Calculations on a C atom (bonded to H, 2 C and Ru; C-C 1.42 to 1.43 Å, C-Ru 2.30 Å; one of 5 alike) of intact adsorbed RuCp2 on clean RuAl(110) slab (coverage 1.00 per nm²) with r2SCAN+rVV10 (remark: partly dissociated, with a bond stretched by over 18%; at best metastable, as a reacted form is lower) yield a bonded C–H distance of 1.08 Å and a height relative to the topmost heavy atom of the surface before adsorption of 3.2 Å.

With r2SCAN+rVV10, we obtain for the Hf_Mg defect in Mg3CdTe4 (P-43m, #215) (an ordered alloy) (remark: this charge state isn't settled) a distance between Hf and its nearest neighbor Te in the 0 charge state of 2.78 Å and a displacement of Hf from the lattice site in charge state 0 of 0.45 Å.

Calculations on an N atom (in C4H13N2O3Si; bonded to 2 C and Si; one of 2 alike) of the adsorbed product of the step O-SiH(NMe2)2* + O3 → O-SiH(NMe2)(NMeCH2-OOOH)* (earlier: SiH(NMe2)3 binds at O-H and loses NMe2 as HNMe2) on α-cristobalite SiO2(101) surface with 4.9 single silanol groups per nm² (coverage 0.61 per nm²) with PBEsol ΔSCF on r2SCAN+rVV10 geometries (remark: not checked against measurements; the product may have lower forms) yield a ΔBE(N 1s) vs. N bonded to 2 C and Si in SiH(NMe2)3(g) of 0.82 eV.

Calculations on the reaction 6 AlH3(N(CH3)3)(g) + 2 WOF4(g) → W(s) + WO2F2(g) + 6 AlF(g) + 6 N(CH3)3(g) + 9 H2(g) with optB88-vdW//rev-vdW-DF2 (remark: this method missed its lab check, putting depositions too far uphill) yield a ΔEel for the reaction of 4.30 eV, a Gibbs free energy of reaction at 200 °C and 1 bar partial pressure of each gas of -5.25 eV, a Gibbs free energy of reaction at 300 °C and 1 bar partial pressure of each gas of -7.10 eV and a Gibbs free energy of reaction at 400 °C and 1 bar partial pressure of each gas of -8.95 eV.

With DFT (r2SCAN), we obtain for the Be_Ta defect in Ta3N5 (Cmcm, #63) (on the 8f site with 6 N neighbours at a mean 2.09 Å) a Bader charge on Be for defect charge state q = +1 of 1.75 e and a Bader charge on Be for defect charge state q = -3 of 1.73 e.

Calculations on CH3CH2I* → CH2CH2I* + H* on Cp-precovered Ir(111) (1.9 Cp/nm²) (1.61 nm² cell) with rev-vdW-DF2 (remark: not checked against measurements; the layer has a lower arrangement that the search missed) yield a reaction energy relative to isolated adsorbed species, without coadsorbate interactions of -0.16 eV.

Calculations on the reaction Ge-S + H2S → Ge-SH + H-S of one molecule with one Ge-S bond in GeS2 (amorphous) (at one 2.14 Å bond picked for a low transition state, with the attacked Ge bonded to 3 S, and the leaving S to 2 Ge at an angle of 100° to the bond, in the product) with r2SCAN+rVV10 (remark: a learned potential made the glass; the attacked bond doesn't fully break) yield a Bader effective charge of the Ge being attacked of 1.38 e, a Bader charge of the leaving sulfur of -0.32 e, a Bader charge on the S atom of the molecule of -0.43 e and a net Bader charge on the transferring H of 0.05 e.

Calculations on an additional He atom in a-Ta2N (in one cell, at the most stable site, with nearby atoms Ta 1.98, N 2.37, Ta 2.50 Å away, without zero-point energy) with DFT (r2SCAN) (remark: not checked against measurements; a most stable site has a host atom moved to another place, and a lower one may have been missed; a learned potential made the glass) yield an insertion energy at the most favourable site per atom, with respect to He gas of 1.21 eV.

Calculations on an O atom (bonded to 4 In at 2.10 to 2.24 Å) in amorphous mixed oxide of indium, gallium and zinc in the atomic proportions 2:3:1 (defect-free, quenched sample 5) with DFT (r2SCAN) (remark: such values missed their lab check; a learned potential made the glass) yield an oxygen-17 quadrupolar coupling C_Q of -1.45 MHz and an EFG asymmetry parameter η of 0.87.

Calculations on the Mo_Mg defect in MgZn3Se4 (P-43m, #215) (an ordered alloy) with r2SCAN with HSE06 band edges (remark: such peaks were too low in GaN) yield an emission peak energy for radiative electron capture in charge state +2 of 1.04 eV.

Calculations on In_Hf near the a-HfO2/a-InGaZnO4 interface (0.4 Å into the amorphous HfO2 from interface 1, at a site bonded to 6 O, Fermi level at the VBM of amorphous InGaZnO4, against tetragonal In and hcp Hf) with DFT (r2SCAN) (remark: one site in one model; includes a wider rearrangement of the stack; not converged with the cell's size; not checked against measurements) yield an E_f (q = +1) of 6.53 eV.

Calculations on the recoil ejection of Br from the surface of initially bare Ru(0001), then modified (added Br: 1.3 per nm²) (kick along the outward normal to the Br atom, which has 3 Br-Ru bonds to the surface and is outermost, 0.76 nm² cell at 0 K) with DFT (r2SCAN) yield a mean bromine-ruthenium bond length to the surface before the kick of 2.61 Å, a net Bader charge of the kicked bromine atom prior to recoil of -0.35 e and a mean partial charge from Bader analysis on the ruthenium attached to it before momentum transfer of 0.04 e.

Calculations on the reaction Al* + 3 F* + CF3COOH(g) → Al vacancy + AlF2(CF3COO)(g) + HF(g) at a top Al atom (originally bonded to 6 F) on (01-12) surface of α-AlF3 at its hexacoordinate site (1.92 nm² cell) with HSE06-D3(BJ)//r2SCAN+rVV10 (remark: r2SCAN+rVV10 missed its lab check on which materials etch) yield an overall ΔE per removed atom of 5.07 eV.

Calculations on the reaction iPr-dad* → CH3CH(CH3)NCHCH* + CH3CH(CH3)N* on Al-terminated NiAl(100) (iPr-dad: 1,4-diisopropyl-1,4-diazabutadiene) with harmonic transition-state theory on RPBE//rev-vdW-DF2 yield a decadic logarithm of the forward rate coefficient in s⁻¹ at 200 °C of 7.2, a decadic logarithm of the forward rate coefficient in s⁻¹ at 300 °C of 8.3, a decadic logarithm of the forward rate coefficient in s⁻¹ at 400 °C of 9.1, a log10 of the backward rate constant in site⁻¹ s⁻¹ at 300 °C and unit coverages of -3.0 and a common logarithm of the reaction probability per molecule striking the surface from the gas at 300 °C of 0.0.

Calculations on the Au_i defect in tetragonal MgF2 with DD-RSH-CAM (remark: a lower state may be missing; spin-orbit coupling matters here, and is left out; less sure for a partly filled d or f shell; the host's gap may be too wide; the guest may have taken a host atom's site; this method missed its lab check) yield a (2+/+) thermodynamic transition level above the valence band edge of 6.00 eV, a (2+/+) thermodynamic transition level below the conduction band edge of 8.21 eV, a (+/-) thermodynamic transition level above the valence band edge of 9.68 eV and a (+/-) thermodynamic transition level below the conduction band edge of 4.54 eV.

With DFT (r2SCAN), we obtain for a Zn atom (bonded to 4 O at 1.95 to 2.19 Å) in gallium zinc oxide (amorphous, 2 Ga per 1 Zn) (defect-free, quenched sample 8) (remark: such values missed their lab check; a learned potential made the glass) an electric quadrupole interaction constant C_Q(⁶⁷Zn) of 26.1 MHz and an EFG asymmetry parameter η of 0.73.